Simulation summary

1. NbSiC2 [P3m1], (11-20) surface, 9.7 Å film: DFT-PBEsol vacuum work function 3.92 eV
2. tetragonal SeSiZr(100) slab [No. 129], 12.6 Å film: DFT (LDA) vacuum work function 4.82 eV
3. monoclinic PtSSe3Sn [No. 12]: rev-vdW-DF2 lattice parameter a 23.27 Å, lattice parameter b 3.766 Å, c lattice constant 6.515 Å, volumetric mass density 7.044 g/cm^3, mean nearest-neighbour distance 2.517 Å, β (conventional cell) 105.7 degrees
4. WMo2Si6 [C222]: DFT-PBE (remark: doubtful) Hill shear modulus 149.5 GPa, Young's modulus E in the Hill approximation 362.9 GPa, νH 0.214